stillwellite-type BBaO₅P by DD-r²SCANH with spin-orbit coupling => computed energy gap 9.68 eV
Sc3V2F15 (Pm) by r²SCAN+U => cell volume per atom 16.2 A^3/atom
EuSi(PO4)2 (P-4) by r2SCAN meta-GGA (remark: the magnetic order is undecided) => total magnetic moment per atom 0.58 μB per atom
Cl₂HLuO (C2/m, no. 12) by r²SCAN+D4 => E_f -2.37 eV per atom
HgIn₂S₃Se (Ima2, no. 46) by r²SCAN+rVV10 => density ρ 6.01 g/cm³, cohesive energy 3.19 eV per atom
CoGeO3 (R-3) by r²SCAN+U => density ρ 6.03 g/cm³, energy relative to the most stable decomposition products 4 meV per atom
BiCr₂LiO₆ (Imm2, no. 44) by r2SCAN meta-GGA => maximum atomic magnetic moment μ_max 1.80 Bohr magnetons, saturation magnetic polarisation Js 0.45 T, spin polarization ratio at the Fermi energy (absolute value) 99 %, min(E_non-FM) − EFM 13.8 meV per magnetic atom
AgCsO₃Te (P1, no. 1) by r²SCANh => E_f -1.08 eV per atom
AuInTe₂ (I4̄2d, no. 122) by r²SCAN+rVV10 => E_f -0.24 eV per atom
CoEu₂N₂Rh (Pmmm, no. 47) by PBEsol with Hubbard-I f levels => computed band gap in the Hubbard-I approximation (zero or set by a 4f level) 0.0 eV
AlGdO₆W (Pna2₁, no. 33) by r²SCAN+U => density ρ 7.64 g/cm³, energy relative to the most stable decomposition products -17 meV per atom
KO₃V (Pma2, no. 28) by r²SCAN+rVV10 => total magnetic moment per atom 0.00 μB per atom
AcPt₂Sn₂ (P2₁/m, no. 11) by r2SCAN meta-GGA => cell volume per atom 23.6 A^3/atom
Be₃CoN₃ (P6₃/mmc, no. 194) by r2SCAN meta-GGA => density ρ 4.28 g/cm³, cohesive energy 5.10 eV per atom
elpasolite Br₆Cs₂NaSc by r²SCAN+rVV10 => E_f -2.04 eV per atom
Cl₆FeMn₂ (P4₂/mnm, no. 136) by r²SCAN+U => maximum altermagnetic spin splitting 0.58 eV, average altermagnetic spin splitting 0.102 eV